First-principles data

HSE06+D3 predicts that SrTe2 [P63/mmc] has a formation energy of -1.0 eV atom⁻¹.

r2SCAN predicts that Hf2CaN3 [C2/m] has a formation energy of -1.8 eV atom⁻¹.

r2SCAN predicts that tripod kagome Mg2Nd3Sb3O14 has a formation energy of -2.7 eV atom⁻¹.

r2SCAN gives V5TiB8 [P-4m2] a bulk modulus B of 287 GPa.

r2SCAN predicts that ScTiCoNiAs2 [R3m] has a ρ of 6.54 g/cm^3, a formation energy ΔEcp relative to the most competing phases of 31 meV atom⁻¹ and a cohesive energy (E_coh) of 4.92 eV atom⁻¹.

TASK predicts that Lu2Ca2NaAsS4 [C2/m] has a computed energy difference ΔEg between the smallest direct and fundamental band gaps in TASK of 0.25 eV.

r2SCAN predicts that an AlInY(11-28) slab [P63/mmc] has a surface energy of 1.1 J/m^2.

r2SCAN predicts that Ga12NiO19 [P1] has a bulk modulus B of 182 GPa.